Calculated properties

With r²SCAN+rVV10, we obtain for Si–B–C glass (15 at.% Si, 16 at.% B and 69 at.% C, density 2.917 g/cm³) (remark: a learned potential made the glass; this method failed its lab check; its conductivities tend to be low) a harmonic (Allen-Feldman) thermal conductivity at 600 K of 2.04 W/m-K.
With r²SCAN+rVV10, we obtain for aluminum hafnium lanthanum oxynitride glass (Hf/(Al+Hf+La) = 0.17, La/(Al+Hf+La) = 0.16, N/(N+O) = 0.42) (remark: a learned potential made the glass; this method failed its lab check; its conductivities tend to be low) a harmonic (Allen-Feldman) thermal conductivity at 600 K of 1.04 W/m-K.
With r²SCAN+rVV10, we obtain for Hf0.65Ba0.35O1.65 glass (remark: a learned potential made the glass; this method failed its lab check; its conductivities tend to be low) a harmonic (Allen-Feldman) thermal conductivity at 100 K of 0.334 W/m-K, a harmonic (Allen-Feldman) thermal conductivity at 150 K of 0.436 W/m-K, a harmonic (Allen-Feldman) thermal conductivity at 200 K of 0.511 W/m-K, a harmonic (Allen-Feldman) thermal conductivity at 250 K of 0.565 W/m-K, a harmonic (Allen-Feldman) thermal conductivity at 400 K of 0.648 W/m-K and a harmonic (Allen-Feldman) thermal conductivity at 500 K of 0.673 W/m-K.
Calculations on In0.79Zn0.11Zr0.1O1.5 glass with r²SCAN+rVV10 (remark: a learned potential made the glass; this method failed its lab check; its conductivities tend to be low) yield a harmonic (Allen-Feldman) thermal conductivity at 100 K of 0.455 W/m-K, a harmonic (Allen-Feldman) thermal conductivity at 150 K of 0.601 W/m-K, a harmonic (Allen-Feldman) thermal conductivity at 200 K of 0.702 W/m-K, a harmonic (Allen-Feldman) thermal conductivity at 250 K of 0.771 W/m-K, a harmonic (Allen-Feldman) thermal conductivity at 400 K of 0.874 W/m-K and a harmonic (Allen-Feldman) thermal conductivity at 500 K of 0.904 W/m-K.
With r²SCAN+rVV10, we obtain for amorphous Zn62In17Ge15Ga6 oxide (remark: a learned potential made the glass; this method failed its lab check; its conductivities tend to be low) a harmonic (Allen-Feldman) thermal conductivity at 100 K of 0.451 W/m-K, a harmonic (Allen-Feldman) thermal conductivity at 150 K of 0.574 W/m-K, a harmonic (Allen-Feldman) thermal conductivity at 200 K of 0.653 W/m-K, a harmonic (Allen-Feldman) thermal conductivity at 250 K of 0.706 W/m-K, a harmonic (Allen-Feldman) thermal conductivity at 400 K of 0.786 W/m-K and a harmonic (Allen-Feldman) thermal conductivity at 500 K of 0.809 W/m-K.
With r²SCAN+rVV10, we obtain for Hf0.55Si0.36Ta0.09O2.045 glass (remark: a learned potential made the glass; this method failed its lab check; its conductivities tend to be low) a harmonic (Allen-Feldman) thermal conductivity at 100 K of 0.313 W/m-K, a harmonic (Allen-Feldman) thermal conductivity at 150 K of 0.417 W/m-K, a harmonic (Allen-Feldman) thermal conductivity at 200 K of 0.495 W/m-K, a harmonic (Allen-Feldman) thermal conductivity at 250 K of 0.554 W/m-K, a harmonic (Allen-Feldman) thermal conductivity at 400 K of 0.659 W/m-K and a harmonic (Allen-Feldman) thermal conductivity at 500 K of 0.695 W/m-K.
With r²SCAN+rVV10, we obtain for Al0.43Ti0.36Hf0.21O1.785 glass (remark: a learned potential made the glass; this method failed its lab check; its conductivities tend to be low) a harmonic (Allen-Feldman) thermal conductivity at 100 K of 0.436 W/m-K, a harmonic (Allen-Feldman) thermal conductivity at 150 K of 0.675 W/m-K, a harmonic (Allen-Feldman) thermal conductivity at 200 K of 0.862 W/m-K, a harmonic (Allen-Feldman) thermal conductivity at 250 K of 1.00 W/m-K, a harmonic (Allen-Feldman) thermal conductivity at 400 K of 1.24 W/m-K and a harmonic (Allen-Feldman) thermal conductivity at 500 K of 1.31 W/m-K.
Calculations on amorphous Al65Ti19Sr16 oxide with r²SCAN+rVV10 (remark: a learned potential made the glass; this method failed its lab check; its conductivities tend to be low) yield a harmonic (Allen-Feldman) thermal conductivity at 600 K of 1.32 W/m-K.
With r²SCAN+rVV10, we obtain for Ag0.1Ge0.23Sb0.11Te0.56 glass (remark: a learned potential made the glass; this method failed its lab check; its conductivities tend to be low) a harmonic (Allen-Feldman) thermal conductivity at 600 K of 0.158 W/m-K.
Calculations on Ta0.41Hf0.33Ge0.26O2.205 glass with r²SCAN+rVV10 (remark: a learned potential made the glass; this method failed its lab check; its conductivities tend to be low) yield a harmonic (Allen-Feldman) thermal conductivity at 100 K of 0.339 W/m-K, a harmonic (Allen-Feldman) thermal conductivity at 150 K of 0.453 W/m-K, a harmonic (Allen-Feldman) thermal conductivity at 200 K of 0.537 W/m-K, a harmonic (Allen-Feldman) thermal conductivity at 250 K of 0.599 W/m-K, a harmonic (Allen-Feldman) thermal conductivity at 400 K of 0.708 W/m-K and a harmonic (Allen-Feldman) thermal conductivity at 500 K of 0.745 W/m-K.
With r²SCAN+rVV10, we obtain for Ge0.18Sb0.26Se0.56 glass (remark: a learned potential made the glass; this method failed its lab check; its conductivities tend to be low) a harmonic (Allen-Feldman) thermal conductivity at 100 K of 0.142 W/m-K, a harmonic (Allen-Feldman) thermal conductivity at 150 K of 0.150 W/m-K, a harmonic (Allen-Feldman) thermal conductivity at 200 K of 0.153 W/m-K, a harmonic (Allen-Feldman) thermal conductivity at 250 K of 0.155 W/m-K, a harmonic (Allen-Feldman) thermal conductivity at 400 K of 0.157 W/m-K and a harmonic (Allen-Feldman) thermal conductivity at 500 K of 0.158 W/m-K.
Calculations on silicon calcium oxynitride glass (Ca/(Si+Ca) = 0.07, N/(N+O) = 0.18) with r²SCAN+rVV10 (remark: a learned potential made the glass; this method failed its lab check; its conductivities tend to be low) yield a harmonic (Allen-Feldman) thermal conductivity at 600 K of 1.14 W/m-K.
Calculations on B0.61C0.21N0.18 glass (density 2.033 g/cm³) with r²SCAN+rVV10 (remark: a learned potential made the glass; this method failed its lab check; its conductivities tend to be low) yield a harmonic (Allen-Feldman) thermal conductivity at 600 K of 2.03 W/m-K.
Calculations on Ga0.13Si0.07Sb0.5S0.3 glass with r²SCAN+rVV10 (remark: a learned potential made the glass; the alloy has partly unmixed; this method failed its lab check; its conductivities tend to be low) yield a harmonic (Allen-Feldman) thermal conductivity at 100 K of 0.143 W/m-K, a harmonic (Allen-Feldman) thermal conductivity at 150 K of 0.152 W/m-K, a harmonic (Allen-Feldman) thermal conductivity at 200 K of 0.156 W/m-K, a harmonic (Allen-Feldman) thermal conductivity at 250 K of 0.158 W/m-K, a harmonic (Allen-Feldman) thermal conductivity at 400 K of 0.160 W/m-K and a harmonic (Allen-Feldman) thermal conductivity at 500 K of 0.161 W/m-K.
With r²SCAN+rVV10, we obtain for silicon zirconium oxynitride glass (Zr/(Si+Zr) = 0.09, N/(N+O) = 0.39) (remark: a learned potential made the glass; this method failed its lab check; its conductivities tend to be low) a harmonic (Allen-Feldman) thermal conductivity at 600 K of 1.23 W/m-K.
Calculations on Sn0.1As0.5Sb0.07Te0.33 glass with r²SCAN+rVV10 (remark: a learned potential made the glass; this method failed its lab check; its conductivities tend to be low) yield a harmonic (Allen-Feldman) thermal conductivity at 600 K of 0.158 W/m-K.
With r²SCAN+rVV10, we obtain for Ge0.36As0.27P0.07Te0.3 glass (remark: a learned potential made the glass; this method failed its lab check; its conductivities tend to be low) a harmonic (Allen-Feldman) thermal conductivity at 100 K of 0.148 W/m-K, a harmonic (Allen-Feldman) thermal conductivity at 150 K of 0.157 W/m-K, a harmonic (Allen-Feldman) thermal conductivity at 200 K of 0.160 W/m-K, a harmonic (Allen-Feldman) thermal conductivity at 250 K of 0.162 W/m-K, a harmonic (Allen-Feldman) thermal conductivity at 400 K of 0.164 W/m-K and a harmonic (Allen-Feldman) thermal conductivity at 500 K of 0.165 W/m-K.
With r²SCAN+rVV10, we obtain for Ge0.47Te0.24S0.29 glass (remark: a learned potential made the glass; this method failed its lab check; its conductivities tend to be low) a harmonic (Allen-Feldman) thermal conductivity at 600 K of 0.190 W/m-K.
Calculations on hafnium aluminum oxynitride glass (Al/(Hf+Al) = 0.46, N/(N+O) = 0.44) with r²SCAN+rVV10 (remark: a learned potential made the glass; this method failed its lab check; its conductivities tend to be low) yield a harmonic (Allen-Feldman) thermal conductivity at 100 K of 0.352 W/m-K, a harmonic (Allen-Feldman) thermal conductivity at 150 K of 0.507 W/m-K, a harmonic (Allen-Feldman) thermal conductivity at 200 K of 0.633 W/m-K, a harmonic (Allen-Feldman) thermal conductivity at 250 K of 0.731 W/m-K, a harmonic (Allen-Feldman) thermal conductivity at 400 K of 0.899 W/m-K and a harmonic (Allen-Feldman) thermal conductivity at 500 K of 0.954 W/m-K.
With r²SCAN+rVV10, we obtain for B-N-H-Si glass (27 at.% N, 24 at.% H and 22 at.% Si, balance B, density 2.616 g/cm³) (remark: a learned potential made the glass; the glass is under strong stress; this method failed its lab check; its conductivities tend to be low) a harmonic (Allen-Feldman) thermal conductivity at 600 K of 1.35 W/m-K.
With r²SCAN+rVV10, we obtain for Sn0.78Al0.22O1.89 glass (remark: a learned potential made the glass; this method failed its lab check; its conductivities tend to be low) a harmonic (Allen-Feldman) thermal conductivity at 100 K of 0.417 W/m-K, a harmonic (Allen-Feldman) thermal conductivity at 150 K of 0.572 W/m-K, a harmonic (Allen-Feldman) thermal conductivity at 200 K of 0.684 W/m-K, a harmonic (Allen-Feldman) thermal conductivity at 250 K of 0.764 W/m-K, a harmonic (Allen-Feldman) thermal conductivity at 400 K of 0.894 W/m-K and a harmonic (Allen-Feldman) thermal conductivity at 500 K of 0.935 W/m-K.
Calculations on Al–Si–O glass (25 at.% Al, 12.5 at.% Si and 62.5 at.% O) with r²SCAN+rVV10 (remark: a learned potential made the glass; this method failed its lab check; its conductivities tend to be low) yield a harmonic (Allen-Feldman) thermal conductivity at 100 K of 0.513 W/m-K, a harmonic (Allen-Feldman) thermal conductivity at 150 K of 0.792 W/m-K, a harmonic (Allen-Feldman) thermal conductivity at 200 K of 1.00 W/m-K, a harmonic (Allen-Feldman) thermal conductivity at 250 K of 1.16 W/m-K, a harmonic (Allen-Feldman) thermal conductivity at 400 K of 1.43 W/m-K and a harmonic (Allen-Feldman) thermal conductivity at 500 K of 1.52 W/m-K.
Calculations on Ge0.42Te0.2S0.38 glass with r²SCAN+rVV10 (remark: a learned potential made the glass; this method failed its lab check; its conductivities tend to be low) yield a harmonic (Allen-Feldman) thermal conductivity at 600 K of 0.180 W/m-K.
Calculations on Ge0.13Sb0.05Se0.82 glass with r²SCAN+rVV10 (remark: a learned potential made the glass; this method failed its lab check; its conductivities tend to be low) yield a harmonic (Allen-Feldman) thermal conductivity at 100 K of 0.121 W/m-K, a harmonic (Allen-Feldman) thermal conductivity at 150 K of 0.127 W/m-K, a harmonic (Allen-Feldman) thermal conductivity at 200 K of 0.129 W/m-K, a harmonic (Allen-Feldman) thermal conductivity at 250 K of 0.131 W/m-K, a harmonic (Allen-Feldman) thermal conductivity at 400 K of 0.132 W/m-K and a harmonic (Allen-Feldman) thermal conductivity at 500 K of 0.132 W/m-K.
With r²SCAN+rVV10, we obtain for amorphous 44.6Al2O3·20.7B2O3·26.4SiO2·8.3SrO (remark: a learned potential made the glass; this method failed its lab check; its conductivities tend to be low) a harmonic (Allen-Feldman) thermal conductivity at 100 K of 0.420 W/m-K, a harmonic (Allen-Feldman) thermal conductivity at 150 K of 0.611 W/m-K, a harmonic (Allen-Feldman) thermal conductivity at 200 K of 0.751 W/m-K, a harmonic (Allen-Feldman) thermal conductivity at 250 K of 0.855 W/m-K, a harmonic (Allen-Feldman) thermal conductivity at 400 K of 1.03 W/m-K and a harmonic (Allen-Feldman) thermal conductivity at 500 K of 1.09 W/m-K.
With r²SCAN+rVV10, we obtain for Ti0.4Nb0.11Bi0.08Te0.41O2.015 glass (remark: a learned potential made the glass; this method failed its lab check; its conductivities tend to be low) a harmonic (Allen-Feldman) thermal conductivity at 100 K of 0.331 W/m-K, a harmonic (Allen-Feldman) thermal conductivity at 150 K of 0.457 W/m-K, a harmonic (Allen-Feldman) thermal conductivity at 200 K of 0.549 W/m-K, a harmonic (Allen-Feldman) thermal conductivity at 250 K of 0.617 W/m-K, a harmonic (Allen-Feldman) thermal conductivity at 400 K of 0.730 W/m-K and a harmonic (Allen-Feldman) thermal conductivity at 500 K of 0.767 W/m-K.
With r²SCAN+rVV10, we obtain for Ge0.28Si0.2Te0.3Se0.22 glass (remark: a learned potential made the glass; this method failed its lab check; its conductivities tend to be low) a harmonic (Allen-Feldman) thermal conductivity at 100 K of 0.141 W/m-K, a harmonic (Allen-Feldman) thermal conductivity at 150 K of 0.148 W/m-K, a harmonic (Allen-Feldman) thermal conductivity at 200 K of 0.152 W/m-K, a harmonic (Allen-Feldman) thermal conductivity at 250 K of 0.154 W/m-K, a harmonic (Allen-Feldman) thermal conductivity at 400 K of 0.156 W/m-K and a harmonic (Allen-Feldman) thermal conductivity at 500 K of 0.156 W/m-K.
With r²SCAN+rVV10, we obtain for Ge0.24Te0.26S0.5 glass (remark: a learned potential made the glass; this method failed its lab check; its conductivities tend to be low) a harmonic (Allen-Feldman) thermal conductivity at 600 K of 0.151 W/m-K.
Calculations on Ge0.26Te0.05Se0.69 glass with r²SCAN+rVV10 (remark: a learned potential made the glass; this method failed its lab check; its conductivities tend to be low) yield a harmonic (Allen-Feldman) thermal conductivity at 600 K of 0.137 W/m-K.
Calculations on aluminum silicon zirconium boron oxynitride glass (Si/(Al+Si+Zr+B) = 0.38, Zr/(Al+Si+Zr+B) = 0.1, B/(Al+Si+Zr+B) = 0.09, N/(N+O) = 0.16) with r²SCAN+rVV10 (remark: a learned potential made the glass; this method failed its lab check; its conductivities tend to be low) yield a harmonic (Allen-Feldman) thermal conductivity at 600 K of 1.24 W/m-K.
With r²SCAN+rVV10, we obtain for Bi0.34Ti0.07Te0.59O1.83 glass (remark: a learned potential made the glass; this method failed its lab check; its conductivities tend to be low) a harmonic (Allen-Feldman) thermal conductivity at 100 K of 0.286 W/m-K, a harmonic (Allen-Feldman) thermal conductivity at 150 K of 0.365 W/m-K, a harmonic (Allen-Feldman) thermal conductivity at 200 K of 0.421 W/m-K, a harmonic (Allen-Feldman) thermal conductivity at 250 K of 0.460 W/m-K, a harmonic (Allen-Feldman) thermal conductivity at 400 K of 0.525 W/m-K and a harmonic (Allen-Feldman) thermal conductivity at 500 K of 0.545 W/m-K.
With r²SCAN+rVV10, we obtain for Sb0.07Te0.43S0.5 glass (remark: a learned potential made the glass; this method failed its lab check; its conductivities tend to be low) a harmonic (Allen-Feldman) thermal conductivity at 100 K of 0.135 W/m-K, a harmonic (Allen-Feldman) thermal conductivity at 150 K of 0.142 W/m-K, a harmonic (Allen-Feldman) thermal conductivity at 200 K of 0.145 W/m-K, a harmonic (Allen-Feldman) thermal conductivity at 250 K of 0.146 W/m-K, a harmonic (Allen-Feldman) thermal conductivity at 400 K of 0.148 W/m-K and a harmonic (Allen-Feldman) thermal conductivity at 500 K of 0.149 W/m-K.